Simulation summary

Crystal; Space group; System; Functional; Result
SnAg3Ba4; Pmm2, No. 25; Sn-119 Moessbauer spectrometry; r2SCAN; "Sn IS vs. CaSnO3 or SnO2 1.98 mm/s; QS(Sn) 1.07 mm/s; Sn-site Vzz -12.8 ×10²¹ V/m²; EFG asymmetry parameter η at the Sn site 0.20"
SnHf4Sb7; Pm, No. 6; Sn-119 Moessbauer spectrometry; r2SCAN; "Sn IS vs. CaSnO3 or SnO2 2.06 mm/s; QS(Sn) 2.25 mm/s; Sn-site Vzz -27.1 ×10²¹ V/m²; EFG asymmetry parameter η at the Sn site 0.02"
TlAgSnS3; Pnma; 119Sn Mössbauer spectrum; r2SCAN; "Sn IS vs. CaSnO3 or SnO2 1.22 mm/s; QS(Sn) 0.55 mm/s; Sn-site Vzz -6.42 ×10²¹ V/m²; EFG asymmetry parameter η at the Sn site 0.40"
SnRbFrO3; C2/c, No. 15; Sn-119 Moessbauer spectrometry; r2SCAN; "Sn IS vs. CaSnO3 or SnO2 0.49 mm/s; QS(Sn) -0.97 mm/s; Sn-site Vzz 10.3 ×10²¹ V/m²; EFG asymmetry parameter η at the Sn site 0.95"
Sn6PdSr2; P-3m1, No. 164; Sn-119 Moessbauer spectrometry; r2SCAN; "Sn IS vs. CaSnO3 or SnO2 2.33 mm/s; QS(Sn) 0.84 mm/s; Sn-site Vzz -9.18 ×10²¹ V/m²; EFG asymmetry parameter η at the Sn site 0.83"
YGaSn2; I4/mmm; 119Sn Mössbauer spectrum; r2SCAN; "Sn IS vs. CaSnO3 or SnO2 2.19 mm/s; QS(Sn) 0.90 mm/s; Sn-site Vzz -10.8 ×10²¹ V/m²; EFG asymmetry parameter η at the Sn site 0.00"
SnMnCu2Se3S; Cm, No. 8; Sn-119 Moessbauer spectrometry; r2SCAN; "Sn IS vs. CaSnO3 or SnO2 1.85 mm/s; QS(Sn) -0.15 mm/s; Sn-site Vzz 1.83 ×10²¹ V/m²; EFG asymmetry parameter η at the Sn site 0.18"
SnIrRhZr; I-4m2, No. 119; Sn-119 Moessbauer spectrometry; r2SCAN; "Sn IS vs. CaSnO3 or SnO2 1.35 mm/s; QS(Sn) -0.51 mm/s; Sn-site Vzz 6.19 ×10²¹ V/m²; EFG asymmetry parameter η at the Sn site 0.00"
SnInMgY; Pmmm, No. 47; Sn-119 Moessbauer spectrometry; r2SCAN; "Sn IS vs. CaSnO3 or SnO2 2.05 mm/s; QS(Sn) -1.60 mm/s; Sn-site Vzz 18.2 ×10²¹ V/m²; EFG asymmetry parameter η at the Sn site 0.60"
SnTi3Hf2; Fmmm, No. 69; Sn-119 Moessbauer spectrometry; r2SCAN; "Sn IS vs. CaSnO3 or SnO2 1.60 mm/s; QS(Sn) -0.84 mm/s; Sn-site Vzz 10.1 ×10²¹ V/m²; EFG asymmetry parameter η at the Sn site 0.13"
Sn2Ga2In; I4/mmm, No. 139; Sn-119 Moessbauer spectrometry; r2SCAN; "Sn IS vs. CaSnO3 or SnO2 2.53 mm/s; QS(Sn) 0.66 mm/s; Sn-site Vzz -8.01 ×10²¹ V/m²; EFG asymmetry parameter η at the Sn site 0.00"
LaGaSnGe; Pmmm; 119Sn Mössbauer spectrum; r2SCAN; "Sn IS vs. CaSnO3 or SnO2 2.34 mm/s; QS(Sn) -1.42 mm/s; Sn-site Vzz 16.0 ×10²¹ V/m²; EFG asymmetry parameter η at the Sn site 0.66"
Y2Cu2SnSi; P-6m2; 119Sn Mössbauer spectrum; r2SCAN; "Sn IS vs. CaSnO3 or SnO2 1.64 mm/s; QS(Sn) -0.40 mm/s; Sn-site Vzz 4.86 ×10²¹ V/m²; EFG asymmetry parameter η at the Sn site 0.00"
Nb2Sn2O7; C2/m, No. 12; Sn-119 Moessbauer spectrometry; r2SCAN; "Sn IS vs. CaSnO3 or SnO2 3.54 mm/s; QS(Sn) 1.70 mm/s; Sn-site Vzz -20.4 ×10²¹ V/m²; EFG asymmetry parameter η at the Sn site 0.18"
SnSiF6; C2/c, No. 15; Sn-119 Moessbauer spectrometry; r2SCAN; "Sn IS vs. CaSnO3 or SnO2 4.40 mm/s; QS(Sn) 0.71 mm/s; Sn-site Vzz -8.46 ×10²¹ V/m²; EFG asymmetry parameter η at the Sn site 0.17"
SnAgSr2; P4/mmm, No. 123; Sn-119 Moessbauer spectrometry; r2SCAN; "Sn IS vs. CaSnO3 or SnO2 2.23 mm/s; QS(Sn) 1.72 mm/s; Sn-site Vzz -20.8 ×10²¹ V/m²; EFG asymmetry parameter η at the Sn site 0.00"
SnGa2AuBa; I4mm, No. 107; Sn-119 Moessbauer spectrometry; r2SCAN; "Sn IS vs. CaSnO3 or SnO2 2.06 mm/s; QS(Sn) 0.12 mm/s; Sn-site Vzz -1.44 ×10²¹ V/m²; EFG asymmetry parameter η at the Sn site 0.00"
SnTaNi2; P6_3/mmc, No. 194; Sn-119 Moessbauer spectrometry; r2SCAN; "Sn IS vs. CaSnO3 or SnO2 1.29 mm/s; QS(Sn) -1.04 mm/s; Sn-site Vzz 12.6 ×10²¹ V/m²; EFG asymmetry parameter η at the Sn site 0.00"
SnMnCaO4; Imma, No. 74; Sn-119 Moessbauer spectrometry; r2SCAN; "Sn IS vs. CaSnO3 or SnO2 0.25 mm/s; QS(Sn) 0.96 mm/s; Sn-site Vzz -10.5 ×10²¹ V/m²; EFG asymmetry parameter η at the Sn site 0.78"
Cu2SnTe3; Cc; 119Sn Mössbauer spectrum; r2SCAN+rVV10; "Sn IS vs. CaSnO3 or SnO2 2.20 mm/s; QS(Sn) 0.72 mm/s; Sn-site Vzz -7.95 ×10²¹ V/m²; EFG asymmetry parameter η at the Sn site 0.76"
SnPu2KCl8; P2/m, No. 10; Sn-119 Moessbauer spectrometry; r2SCAN; "Sn IS vs. CaSnO3 or SnO2 4.38 mm/s; QS(Sn) -0.50 mm/s; Sn-site Vzz 6.02 ×10²¹ V/m²; EFG asymmetry parameter η at the Sn site 0.01"
SnZn2SiN4; I-4, No. 82; Sn-119 Moessbauer spectrometry; r2SCAN; "Sn IS vs. CaSnO3 or SnO2 0.94 mm/s; QS(Sn) 0.35 mm/s; Sn-site Vzz -4.25 ×10²¹ V/m²; EFG asymmetry parameter η at the Sn site 0.00"
Bi2Sn3PdCa3; P-62m, No. 189; Sn-119 Moessbauer spectrometry; r2SCAN+rVV10; "Sn IS vs. CaSnO3 or SnO2 2.35 mm/s; QS(Sn) 1.25 mm/s; Sn-site Vzz -14.5 ×10²¹ V/m²; EFG asymmetry parameter η at the Sn site 0.47"
Sn2Ni2Sr; C2/m, No. 12; Sn-119 Moessbauer spectrometry; r2SCAN; "Sn IS vs. CaSnO3 or SnO2 1.87 mm/s; QS(Sn) -1.51 mm/s; Sn-site Vzz 18.2 ×10²¹ V/m²; EFG asymmetry parameter η at the Sn site 0.04"
Au5Sn; Cmmm; 119Sn Mössbauer spectrum; r2SCAN; "Sn IS vs. CaSnO3 or SnO2 2.18 mm/s; QS(Sn) -0.11 mm/s"
SnAg2EuS4; I222, No. 23; Sn-119 Moessbauer spectrometry; r2SCAN; "Sn IS vs. CaSnO3 or SnO2 1.39 mm/s; QS(Sn) -0.05 mm/s; Sn-site Vzz 0.62 ×10²¹ V/m²; EFG asymmetry parameter η at the Sn site 0.16"
SnAg2Te3; Cc, No. 9; Sn-119 Moessbauer spectrometry; r2SCAN+rVV10; "Sn IS vs. CaSnO3 or SnO2 2.03 mm/s; QS(Sn) 0.82 mm/s; Sn-site Vzz -8.96 ×10²¹ V/m²; EFG asymmetry parameter η at the Sn site 0.83"
SnAu4Ag2Ca; R-3m, No. 166; Sn-119 Moessbauer spectrometry; r2SCAN; "Sn IS vs. CaSnO3 or SnO2 2.30 mm/s; QS(Sn) 0.31 mm/s; Sn-site Vzz -3.76 ×10²¹ V/m²; EFG asymmetry parameter η at the Sn site 0.00"
SnPd2SrSi; P4/nmm, No. 129; Sn-119 Moessbauer spectrometry; r2SCAN; "Sn IS vs. CaSnO3 or SnO2 1.94 mm/s; QS(Sn) 1.30 mm/s; Sn-site Vzz -15.7 ×10²¹ V/m²; EFG asymmetry parameter η at the Sn site 0.00"
SnInF3; Cmc2_1, No. 36; Sn-119 Moessbauer spectrometry; r2SCAN+rVV10; "Sn IS vs. CaSnO3 or SnO2 3.58 mm/s; QS(Sn) 1.62 mm/s; Sn-site Vzz -18.7 ×10²¹ V/m²; EFG asymmetry parameter η at the Sn site 0.53"
Sn2Fe3Ge; P6/mmm, No. 191; Sn-119 Moessbauer spectrometry; r2SCAN; "Sn IS vs. CaSnO3 or SnO2 1.79 mm/s; QS(Sn) 1.62 mm/s; Sn-site Vzz -19.5 ×10²¹ V/m²; EFG asymmetry parameter η at the Sn site 0.00"
SnV4GeC2; P-6m2, No. 187; Sn-119 Moessbauer spectrometry; r2SCAN; "Sn IS vs. CaSnO3 or SnO2 1.96 mm/s; QS(Sn) 2.18 mm/s; Sn-site Vzz -26.3 ×10²¹ V/m²; EFG asymmetry parameter η at the Sn site 0.00"